DFT results

trigonal tantalum zirconium tungsten carbide (Ta2ZrWC2) (P3m1) was studied in DFT-r2SCAN, where its volume equals 14 Å^3/atom. Within HISS, Nb2RuAg (P4/mmm) (on the lattice of Nb2RuNi) is found to have an electronic density of states near the Fermi level (within about 0.2 eV) of 0.588 states/eV per atom and an average band velocity magnitude at E_F of 6.110 10⁵ m/s. Within PET-OMat-S (machine-learned potential), D03 WTa3 is found to have a volume of 18 Å^3/atom. Within DFT-PBEsol, In4GaAs3Sb2 (R3m) is found to have a volume of 30 Å^3/atom. Within HSE06+BSE, rhombohedral scandium lead tin oxide (Sc2PbSnO6) (R3) is found to have an index of refraction at 589 nm (excitons included) of 2.334. Within DFT-HSE06, L10 IrNb (uniaxially strained by -0.5% along [100]) (remark: without LO-TO splitting) is found to have an ω_max(Γ) of 211 cm-1. CaZnGa (P63/mmc) was studied in DFT-HSE06, where its B_0 equals 45 GPa. Within DFT-r2SCAN, monoclinic Tl2YLuTe3S (Pm) (remark: without LO-TO splitting) is found to have an ω_max(Γ) of 227 cm-1.